DFT results

LAK on r2SCAN geometries gives a Zn atom (bonded to 4 O; 3.55 Å from the defect) at interstitial H (charge +1; as a hydroxyl; nearest metals In at 2.6 Å, In at 2.6 Å, Zn at 2.7 Å, Zn at 2.8 Å and Zn at 3.0 Å) in a-InZnO (In:Zn = 2:1) (remark: such values missed their lab check; a learned potential made the glass; includes a lasting rearrangement of the glass) a zinc-67 quadrupolar coupling C_Q of -28.6 MHz.
RPBE//rev-vdW-DF2 gives the bimolecular surface reaction of AlH3Cl and MoCl3 adsorbates to MoHCl3 and AlH2Cl adsorbates on the (110) face of molybdenum (remark: this method puts whole depositions too far uphill; a bond is so stretched that an adsorbate may be little more than its pieces) a reaction energy at infinite separation of the adsorbed species of -0.93 eV.
r2SCAN meta-GGA gives Ta [Im-3m, #229] (shear plane (112), shear direction [-1-11], isotropic tension held at 2 GPa, remaining stresses relaxed, with the hydrostatically expanded crystal as the stress and strain reference) a frequency of the softest non-translational phonon mode in a small supercell under 10.5% shear strain (negative values denote imaginary modes) of 1.28 THz and a frequency of the softest non-translational phonon mode in a small supercell under 14% shear strain (negative values denote imaginary modes) of 0.82 THz.
HSE06-D3(BJ)//r2SCAN+rVV10 gives the reaction N-H* + HfCl4 → N-HfCl3* + HCl at a full inhibitor layer of 1,2-ethanedithiol (bound by ethanedithiol + NH2* → C2H5S2* + NH3; 3.4 per nm²), less one molecule per cell, on non-crystalline Si3N4 with 4.3 surface NH2 and 4.3 surface NH per square nanometer (1.16 nm² supercell) (remark: not checked against measurements; a lower path may exist; an unconfirmed saddle; its edge-sharing tetrahedra may be unusually reactive; one patch of a glass that a learned potential made; the reference layer relaxed to a lower form; the slab has a lower form) an E_TS − E(separated reactants) of 0.18 eV, an activation energy E_a referenced to the adsorbed state of 1.73 eV and a transition-state energy difference between the inhibited and uninhibited surfaces (inhibited − uninhibited, each at its best site) of 1.68 eV.